* α-gallium nitride, Cd_Ga, charge -1, atom: N with 3 Ga at 1.89 to 1.90 Å and 1 Cd at 2.18 Å, 2.2 Å from the defect: DFT (r2SCAN) ground-state Bader charge of N -1.59 e, defect-induced change in the Bader charge on nitrogen 0.02 e
* NH₂/NH-terminated β-Si₃N₄(0001) with 6.0 NH₂ nm⁻² and 6.0 NH nm⁻², surface N atom (bonded to H and Si, and to Si of the adsorbate; accepting an H bond from N, donating an H bond to N; level with the adsorbate-free surface's top heavy atom) beside the adsorbed product of the step N-SiH2(NHtBu)* + NH2 → N-SiH(NH2)(NHtBu)* + H (earlier: SiH2(NHtBu)2 binds at N-H and loses NHtBu as tBuNH2), coverage 0.67 per nm²: r²SCAN on r²SCAN+rVV10 geometries (remark: the product may have lower forms) ground-state Bader charge of N -2.02 e, Bader charge of N with the core hole (hole charge included) -1.59 e